First-principles data

Within DFT-PBEsol, Ru60W15C25 (amorphous) (amorphized by a melt-quench cycle) (remark: some light atoms bonded to each other; a learned potential made the glass) is found to have a minimum W–W interatomic distance of 2.72 angstrom, a min. W-to-C NN distance of 2.01 angstrom, a min. W-to-Ru NN distance of 2.42 angstrom, a minimum C–C interatomic distance of 1.44 angstrom, a min. C-to-Ru NN distance of 1.90 angstrom and a minimum Ru–Ru interatomic distance of 2.40 angstrom.